Computed values

| formula | symmetry | system | method | remark | result |
|---|---|---|---|---|---|
| Ba2InReO6 | #225 | Pd substituting for In (Pd_In), 1/4 substitution | r²SCAN | - | lattice constant a 8.280 Å; mean distance from the doped site to its 6 nearest neighbours 2.352 Å; change in volume per atom 1.268 % |
| Y2CrFe | R3m | Ni substituting for Cr, 1 in 7 | mBEEF | - | density of states within about 0.4 eV of the Fermi level 1.005 states/eV per atom |
| Ti2FePtSb2 | I-42d | (110) surface, 4.3 Å film | HISS | - | ionization energy 4.8 eV |
| La2ScInO6 | P21/c | Zr substituting for In, 1 in 4 | r²SCAN | - | lattice constant a 8.177 Å; lattice constant b 5.720 Å; lattice constant c 5.872 Å; mean distance from the doped site to its 6 nearest neighbours 2.115 Å; change in volume per atom 0.202 % |
| Ti2GaGe3 | #38 | (110)-oriented surface, 7.7-Å-thick slab | r2SCAN+SOC | doubtful: it includes the strain energy of another functional's geometry | surface energy 1.3 J/m2 |
| Ca4AgAu2Bi | #166 | - | PBEsol | - | volume 25 Å³/atom |
| Ta5Sn | #65 | (010)-oriented surface, 6.8-Å-thick slab | MS-B86bl | - | density of states within about 0.2 eV of the Fermi level 1.544 states/eV per atom |
| CsCdAs | #129 | - | HISS | - | calculated smallest direct gap 1.104 eV; hole mass (harmonic mean over directions) 0.449 m_e |